First-principles data

## Pu2TaRh9 [P-3m1]
DFT (r2SCAN) results
remark: doubtful: a missing or small moment may come from starting with too little spin, or none
formation energy: -0.18 eV/atom

## Co2NiSi3 [P-3m1, #164]
MACE-MPA-0 (machine-learned potential) results
formation energy: -0.36 eV/atom